First-principles data

crystal & space group & case & functional & remark & result \\
\hline
aqueous half-reaction [Ce(HO2)3(H2O)4]⁺ + e⁻ ⇌ [Ce(HO2)3(H2O)3] + H2O & - & ligand, in any protonation state: peroxide & ωB97M-V/SMD//B3LYP-D4 with 12 explicit outer waters & the method's mean absolute error on like measurements is 0.19 V & E° vs SHE 0.87 V \\
second transition state in the aqueous cleavage of the Si-O bond of Si(OCH3)2(CH2OC(O)(C(CH3)(=CH2)))-OCH3 by acid hydrolysis with H3O⁺ & - & 3 further explicit waters, etchant at 1 mol/L, associative path; at this point: Si-O breaks and H transfer & B3LYP-D4/C-PCM & - & internuclear distance of the scissile Si–O bond to the leaving group 2.287 Å; imaginary frequency magnitude 77 1/cm \\
SiO$_2$ (amorphous, 4.1 surface F per nm²) & - & C atom (bonded to H, N and C; one of 2 alike) of intact adsorbed pyridine, θ = 0.69 nm⁻² & r2SCAN on r2SCAN+rVV10 geometries & one small patch, and a learned potential made the glass; the surface is metastable, as it has a lower form & Bader effective charge of carbon in the ground state 0.56 e; net Bader charge of the core-ionized carbon atom, core-hole charge included -0.68 e; core-hole-induced increase in the adsorbate's Bader electron count (overestimates CT) 0.10; range of initial-state C 1s core-level shifts among like atoms (max − min) 0.09 eV \\
zinc-blende SiGe & F-43m & Pd on Si's site, an ordered alloy, in its lowest form at each charge & DFT (r2SCAN) & the same atoms are lower as another defect; the spin is unsure; not checked against measurements & (+/0) defect level above the top of the valence band 0.15 eV; pressure dependence of the (+1/0) level above E$_V$, d(E$_T$ − E$_V$)/dP -5 meV/GPa; pressure coefficient of the energy separation from the (+1/0) level up to the CBM -12 meV/GPa \\
a single Ti adatom on bare tetragonal W2N(001), of the β-Mo2N type & - & - & transition-state theory on RPBE with rev-vdW-DF2's prefactor & the same calculation in r2SCAN+rVV10 missed its lab check on barriers; the adatom is metastable, as it's lower once it enters or rearranges the surface; the surface is metastable, as it has a lower form & site-to-site jump frequency per path along the easiest direction at 25 °C 0.048 s⁻¹; site-to-site jump frequency per path along the easiest direction at 100 °C 27 s⁻¹; site-to-site jump frequency per path along the easiest direction at 250 °C 37000 s⁻¹; site-to-site jump frequency per path along the easiest direction at 400 °C 2e+06 s⁻¹ \\
isolated neutral K–Rb diatomic system & - & lowest-energy state found, with respect to the isolated atoms & scalar-relativistic PBE0 & not checked against measurements & interaction energy at a separation of 0.25 Å 7712.7 eV; interaction energy at a separation of 0.3 Å 5045.1 eV; interaction energy at a separation of 0.35 Å 3502.9 eV; interaction energy at a separation of 0.4 Å 2518.7 eV; interaction energy at a separation of 0.45 Å 1788.7 eV; interaction energy at a separation of 0.5 Å 1300.8 eV \\
CaCu$_4$In & F-43m, no. 216 & r2SCAN-relaxed structure & LAK + Boltzmann transport with a constant relaxation time & the same calculation in r2SCAN missed its lab check on Hall coefficients for a constant mean free path; the mean Hall coefficient's sign depends on the scattering that is assumed & 295 K ordinary Hall coeff. (low field, − for electrons, + for holes) 0.061 ×10⁻¹⁰ m³/C \\
InAs (F-43m) with Te replacing 3.12% of the As atoms (5.6×10²⁰ cm⁻³) & - & periodically repeated neutral impurity, at the pure host's r2SCAN+rVV10 lattice constants, SOC not included & HSE06 on r2SCAN geometries & this method missed its lab check & calculated E$_g$(doped) − E$_g$(undoped), taken between host-like band edges 0.008 eV \\
4H-SiC & P63mc & interstitial Ru, 4H polytype, charge -2, atom: C with 4 Si at 1.74 to 2.02 Å and 1 Ru at 2.09 Å, 2.1 Å from the defect & HSE06 ΔSCF on r2SCAN geometries & such values missed their lab check & C 1s XPS chemical shift vs. the equivalent site in the defect-free crystal -1.09 eV; C 1s core-level shift with respect to the site-averaged pristine bulk value -1.06 eV \\
N vacancy near the interface of a Si$_3$N$_4$ layer on the polar faces of GaN & - & 6.0 Å into the GaN from interface 2, the N face, (000-1), of GaN against Si3N4, total charge +2, reaction: H in the N vacancy → the vacancy + H on a nearby anion & DFT (r2SCAN) & one path at one site in one model; the products have a lower arrangement; only H's modes are counted; not checked against measurements & zero-point vibrational energy (ZPVE) correction to the forward barrier height, with H 0.017 eV; zero-point energy of the transition state minus that of the reactant state, with deuterium 0.012 eV; ΔZPE‡_rev (H) -0.154 eV; zero-point shift of the backward barrier, ²H -0.109 eV; zero-point energy of the products minus that of the reactants, with hydrogen 0.171 eV; ZPE correction to the reaction energy (D) 0.121 eV \\
CuCl adsorbed on Al-terminated θ-CuAl2(001) precovered with 4.1 CH3 per nm² & - & 1.46 nm² cell & rev-vdW-DF2 & the surface itself rearranges; an adsorbed state may be short-lived; it may split as it lands & shortest bond from adsorbate Cu to surface Cu 2.39 Å; d(Cu_ads–Al_surf), shortest 2.40 Å; d(Cl_ads–Al_surf), shortest 2.37 Å; intra-adsorbate Cu–Cl bond length 2.27 Å \\
initially bare β-Si3N4(10-10), after replacing 4.5 N per nm² by 3 F each & - & 1.32 nm² cell & r2SCAN+rVV10 & a rebuilt layer, which a real surface needn't reach & number of severed backbonds in the slab cell 15 \\